Simulation summary

Calculations on an In atom (neighbours O at 2.11, 2.16, 2.19 and 2.29 Å; H at 1.77 Å; nearest metal Zn at 3.12 Å; 1.77 Å from the defect) at interstitial H (charge -1; as H on metal; nearest metals In at 1.8 Å, In at 2.9 Å, Zn at 3.3 Å, In at 3.4 Å and Zn at 3.5 Å) in InGaZnO4 in a low-density amorphous state at 5.24 g/cm³ with r²SCAN (remark: not checked against measurements; a learned potential made the glass; usually not the lowest form at this charge; without the cell's charged background, about 0.2 eV higher per unit of positive charge; with the core hole its sign may differ) yield an initial-state In 1s binding-energy shift (relative to its element's mean in the defect-free film) of -0.08 eV and an initial-state In 1s binding-energy shift (relative to the same atom without the defect) of -0.53 eV.